First-principles data

Calculations on a (0001)-oriented Sm2Cd7 surface in P-3m1 with RPBE (remark: relaxed again to a volume 8% larger than its try's) yield an E_ads(O) from RPBE of 0.10 eV, a CO adsorption energy (RPBE) of -0.66 eV and an energy of adsorption of O minus that of CO using the Hammer–Hansen–Nørskov revised PBE (RPBE) functional of 0.75 eV.
Calculations on a (1 0 0)-oriented Zr4Co2N surface in Fd-3m (slab: large) with RPBE yield an E_ads(O) from RPBE of -2.67 eV.